Simulation summary

With r2SCAN with a full core hole, we obtain for an O atom (neighbours Ga at 1.90 Å (which has 4 O), In at 2.18 Å (5 O), In at 2.23 Å (6 O), In at 2.56 Å (6 O)) in amorphous InGaZnO4 (a-InGaZnO4) (defect-free, quenched sample 5, 1 eV broadening, energy scale calibrated to ZnO's measured peak) (remark: not checked against measurements; a learned potential made the glass) an absolute height of the 1st of 2 peaks in the oxygen K-edge absorption spectrum of 1.31 Mb and a peak absorption cross section at the oxygen K edge (2nd peak out of 2) of 0.71 Mb.